cubic gallium monophosphide, Hf_Ga, charge 0, spin 1/2, about D2 symmetry, nucleus: P with 4 Ga at 2.35 to 2.36 Å, 5.97 Å from the atom with the most spin, mean of 4 alike by PBEsol on HSE06 geometries (remark: the isotropic part lacks core polarization; in a test radical the isotropic part was over 25% off the all-electron value) -> A_iso(³¹P) 7.08 MHz, b(³¹P) (A∥ = a + 2b) 0.77 MHz